PdAg2 [C2/m, no. 12], (100) facet, d_slab = 16.9 Å by GGA-PBEsol → mean distance to the nearest neighbour 2.764 Å, distance between the film's outermost nuclei 15.49 Å, shortest distance between two atoms 2.713 Å
In3GaAlAs5 [R3m], (11-20) surface, 4.2 Å film by GGA-PBEsol → mean distance to the nearest neighbour 2.483 Å, distance between the film's outermost nuclei 2.829 Å, shortest distance between two atoms 2.401 Å
Nb2TaCN2 [I4mm], (110) surface, 4.4 Å film by r²SCAN → mean distance to the nearest neighbour 2.141 Å, distance between the film's outermost nuclei 2.681 Å, shortest distance between two atoms 2.096 Å
zinc-blende AlSb, (110) facet, d_slab = 4.4 Å by GGA-PBEsol → mean distance to the nearest neighbour 2.613 Å, distance between the film's outermost nuclei 2.736 Å, shortest distance between two atoms 2.613 Å
TaNO [C2/m], (001) surface, 12.8 Å film by GGA-PBEsol → mean distance to the nearest neighbour 1.937 Å, distance between the film's outermost nuclei 11.09 Å, shortest distance between two atoms 1.871 Å
θ-TaN [P-6m2, no. 187], (11-20) facet, d_slab = 8.8 Å by r²SCAN → mean distance to the nearest neighbour 2.155 Å, distance between the film's outermost nuclei 7.183 Å, shortest distance between two atoms 2.058 Å
β-SbO2 [C2/c], (110) surface, 10.1 Å film by GGA-PBEsol → mean distance to the nearest neighbour 1.981 Å, distance between the film's outermost nuclei 11.77 Å, shortest distance between two atoms 1.828 Å
KNi2Se2 [I4/mmm], (100) surface, 5.8 Å film by r²SCAN → mean distance to the nearest neighbour 2.476 Å, distance between the film's outermost nuclei 4.410 Å, shortest distance between two atoms 2.220 Å
Cu3Au-type AuAg3, (111) facet, d_slab = 4.7 Å by GGA-PBEsol → mean distance to the nearest neighbour 2.865 Å, distance between the film's outermost nuclei 2.398 Å, shortest distance between two atoms 2.864 Å
wurtzite CdSe [P63mc], (10-10) surface, 14.8 Å film by DFT-LDA → mean distance to the nearest neighbour 2.563 Å, distance between the film's outermost nuclei 12.72 Å, shortest distance between two atoms 2.489 Å
BeTiB [P-6m2, no. 187], (11-20) facet, d_slab = 8.2 Å by GGA-PBE → mean distance to the nearest neighbour 2.012 Å, distance between the film's outermost nuclei 6.711 Å, shortest distance between two atoms 1.814 Å
Sc3RuC4 [Immm, no. 71], (100) facet, d_slab = 4.9 Å by GGA-PBEsol → mean distance to the nearest neighbour 1.833 Å, distance between the film's outermost nuclei 3.193 Å, shortest distance between two atoms 1.352 Å
lacunar spinel GaNb4Se8, (001) facet, d_slab = 10.4 Å by GGA-PBEsol → mean distance to the nearest neighbour 2.480 Å, distance between the film's outermost nuclei 8.183 Å, shortest distance between two atoms 2.434 Å
PbCdSSe [R3m, no. 160], (11-20) facet, d_slab = 10.6 Å by GGA-PBE → mean distance to the nearest neighbour 2.595 Å, distance between the film's outermost nuclei 8.649 Å, shortest distance between two atoms 2.446 Å
TiSnSe4 [Imma, no. 74], (110) facet, d_slab = 10.4 Å by GGA-PBEsol → mean distance to the nearest neighbour 2.511 Å, distance between the film's outermost nuclei 8.653 Å, shortest distance between two atoms 2.398 Å
L10 AuCu [P4/mmm, no. 123], (110) facet, d_slab = 8.2 Å by GGA-PBE → mean distance to the nearest neighbour 2.678 Å, distance between the film's outermost nuclei 6.183 Å, shortest distance between two atoms 2.660 Å
CsLuS2 [R-3m, no. 166], (11-20) facet, d_slab = 4.0 Å by r²SCAN → mean distance to the nearest neighbour 2.821 Å, distance between the film's outermost nuclei 2.873 Å, shortest distance between two atoms 2.553 Å
MgSiP2 [Pna21, no. 33], (010) facet, d_slab = 4.0 Å by GGA-PBEsol → mean distance to the nearest neighbour 2.232 Å, distance between the film's outermost nuclei 2.995 Å, shortest distance between two atoms 2.123 Å
orthorhombic PtSi, (001) facet, d_slab = 11.8 Å by GGA-PBEsol → mean distance to the nearest neighbour 2.403 Å, distance between the film's outermost nuclei 10.81 Å, shortest distance between two atoms 2.365 Å
Cd4SSeTe2 [Cm, no. 8], (010) facet, d_slab = 6.6 Å by GGA-PBEsol → mean distance to the nearest neighbour 2.591 Å, distance between the film's outermost nuclei 5.030 Å, shortest distance between two atoms 2.459 Å
B1 YSe, (001) facet, d_slab = 11.4 Å by GGA-PBEsol → mean distance to the nearest neighbour 2.845 Å, distance between the film's outermost nuclei 9.198 Å, shortest distance between two atoms 2.806 Å
FeSi [P63/mmc, no. 194], (10-10) facet, d_slab = 4.8 Å by GGA-PBE → mean distance to the nearest neighbour 2.309 Å, distance between the film's outermost nuclei 3.712 Å, shortest distance between two atoms 2.300 Å
Rb2S, (111) film, about 9 Å thick, with K for the outermost Rb by GGA-PBE → mean distance to the nearest neighbour 3.354 Å, height between the outermost atoms 6.431 Å, distance from a replaced site to the nearest atom of the rest of the film 3.335 Å
TaNbAsP [Imm2, no. 44], (010) facet, d_slab = 8.5 Å by GGA-PBEsol → mean distance to the nearest neighbour 2.510 Å, distance between the film's outermost nuclei 7.052 Å, shortest distance between two atoms 2.459 Å